At the DFT-r2SCAN level, Li2MnSiSe4 (I-42m) (ε_biax = +0.75% in the (001) plane) shows a largest on-site spin moment of 4.414 μB, a ΔE vs. the undeformed cell of 0.496 meV per atom and a mean in-plane stress (negative in compression) of 0.471 GPa.

According to DFT-PBEsol, Sr3CuPtO6 (C2/c) has a largest on-site spin moment of 0.561 μB.

At the RS-DDH level, TlNiAlF6 (P312) (ε_biax = +1.2% in the (0001) plane) shows a largest on-site spin moment of 1.820 μB.

At the DFT-PBEsol level, Mg2MnWO6 (P2_1/c) (FM) shows a largest on-site spin moment of 4.212 μB.

At the MVS level, ZnAg2Mn2O6 (R-3) shows a largest on-site spin moment of 3.140 μB.

At the MS-PBEl level, zinc-blende MnTe (ε_biax = -0.75% in the (111) plane) shows a largest on-site spin moment of 4.447 μB. When unstrained MnTe (NiAs type, P63/mmc) is measured, the ordered moment is 5 μB (for Mn).

At the SCAN level, CsCrTe2 (R3m) (under an applied pressure of 0.5 GPa) shows a largest on-site spin moment of 3.053 μB.

At the DFT-PBEsol level, VInSbF6 (P3) (up-up-down magnetic order) shows a largest on-site spin moment of 2.121 μB and an energy relative to the ferromagnetically initialized solution of -0.042 meV per V atom.

At the DFT (LDA) level, Cs2RhF6 (P-3m1) shows a largest on-site spin moment of 0.526 μB.

According to DFT-HSE06, MgMoF6 (P-31c) (+1.6% biaxial strain in the (0001) plane) has a largest on-site spin moment of 1.296 μB, a ΔE vs. the undeformed cell of 1.103 meV per atom and a mean in-plane stress (negative in compression) of 0.813 GPa.

At the DFT-r2SCAN level, KFeO6I (P312) (under an applied pressure of 5 GPa) shows a largest on-site spin moment of 1.794 μB and a median energy of optical excitations of 5.249 eV.

At the r2SCAN+rVV10 level, Fe2Cr3O12 (P2_1/c) (lattice fixed to that of Fe2Se3O12) shows a largest on-site spin moment of 3.947 μB.

According to BEEF-vdW, MnS6F2 (C2/m) (spins alternating (110) planes) has a largest on-site spin moment of 4.508 μB.

At the DFT-PBEsol level, SrMn7O12 (Im-3) (-3% biaxial strain in the (001) plane, other dimensions held) shows a largest on-site spin moment of 3.652 μB, a ΔE vs. the undeformed cell of 25.48 meV per atom and a mean in-plane stress (negative in compression) of -10.53 GPa.

At the r2SCAN+rVV10 level, C14H24N2NiO15P4 (C2/c) (+2% equibiaxial strain in (001), other strain components zero) shows a largest on-site spin moment of 1.687 μB.

At the DFT-r2SCAN level, MnTiF6 (Fm-3m) (ε_biax = -1% in the (111) plane) shows a largest on-site spin moment of 4.486 μB.

At the PBEsol+U level, SnB2VO6 (R-3) shows a largest on-site spin moment of 1.032 μB.

At the DFT-PBEsol level, TaMo3O8 (R-3) (lattice fixed to that of TaRu3O8) (remark: doubtful: the result may have an error that comes from the set-up or the analysis) shows a largest on-site spin moment of 1.199 μB.

At the DFT-r2SCAN level, MnH12TeO9 (R3) (under an applied pressure of 3 GPa) shows a largest on-site spin moment of 4.587 μB.

According to DFT-HSE06, MgVF6 (C2/m) has a largest on-site spin moment of 0.822 μB.

According to DFT (LDA), RhNi2Sn (P4/mmm) (remark: doubtful: the smearing may have much effect on the result) has a largest on-site spin moment of 0.001 μB.

According to DFT-HSE06, BaAg2CuF8 (I-4) (under an applied pressure of 15 GPa) has a largest on-site spin moment of 0.794 μB.

According to rev-vdW-DF2, MnMoIr6 (P-6m2) (parallel spin configuration) has a largest on-site spin moment of 2.571 μB.

At the DFT-HSE06 level, ScMnCl5 (C2/c) (spins parallel) shows a largest on-site spin moment of 4.286 μB.

At the HSE06+D3 level, CuSnO2 (Imma) (remark: not the ground state) shows a largest on-site spin moment of 0.688 μB.

According to DFT-HSE06, Nd2MnO4 (I4/mmm) (on the lattice of Nd2CuO4) has a largest on-site spin moment of 2.885 μB.

At the DFT-HSE06 level, PbMnWO6 (P312) (spins parallel) shows a largest on-site spin moment of 2.954 μB.

At the DFT-r2SCAN level, Co4P6N12O (I-43m) (remark: not the ground state) shows a largest on-site spin moment of 2.616 μB.

According to DFT-PBEsol, ScCoC (P4_2/mmc) (AFM, alternating (100) planes) (remark: doubtful) has a largest on-site spin moment of 0.597 μB.

According to DFT-r2SCAN, MnPdP (Pmmn) (parallel spin configuration) has a largest on-site spin moment of 2.110 μB.

At the DFT (LDA) level, BaVF6 (R-3m) shows a largest on-site spin moment of 0.922 μB.

At the mBEEF level, Nb2MnTe4 (C2/m) (spins parallel) shows a largest on-site spin moment of 4.110 μB.